First-principles data

TASK run on ordered MgSe0.5Te0.5 (space group R3m), (11-20) face, 10.9 Å film finished: electron affinity = 2.18 eV
HSE06 hybrid DFT run on barium cobalt silicide (BaCoSi2), (100)-oriented film, about 10 Å thick (on the ordered crystal's own axes), with Sr for the outermost Ba finished: density of states within about 0.2 eV of the Fermi level = 0.425 states/eV per atom
HSE06 hybrid DFT run on palladium zinc silicide (Pd5Zn2Si) (space group Pbam), (100) face, 13.4 Å film finished: calculated band gap = 0.00 eV
HSE06 hybrid DFT run on fluorite-type HgF2, substitutional In impurity at the Hg site (In_Hg), 1 in 16 finished: calculated widest gap near the Fermi level = 2.695 eV, calculated gap between filled and empty levels = 0.000 eV